First-principles data

Compound & System & Functional & Greatest force pulling the F back [eV/Å] & Rise of the F at the greatest force [Å] & Angle of its flight from the normal (as the F comes clear) [degrees] & Kinetic energy of its lateral motion (as the F comes clear) [eV] & Kinetic energy of the slab (as the F comes clear) [eV] & Largest displacement in the slab (as the F comes clear) [Å] \\
\hline
Si(100)-(2×1) with F-saturated dimers (1 F on each dimer Si) & recoil ejection of F from the surface, T = 0 K, cell area A = 1.18 nm², E$_{recoil}$ = 6.914 eV, outward and ⊥ surface, outermost F bound to 1 surface Si, single trajectory & r2SCAN molecular dynamics & 4.15 & 0.53 & 20 & 0.08 & 0.34 & 0.49 \\
Si0.5Ge0.5(100)-(2×1), with one H on each dimer atom, then modified (H replaced by F: 0.8 per nm²) & recoil ejection of F from the surface, F atom 0.06 Å below the topmost atom, with 1 F-Si bond to the surface, 6.773 eV recoil along the outward surface normal, 1.22 nm² cell, 0 K, single trajectory & r2SCAN molecular dynamics & 3.82 & 0.53 & 16 & 0.07 & 0.26 & 0.47 \\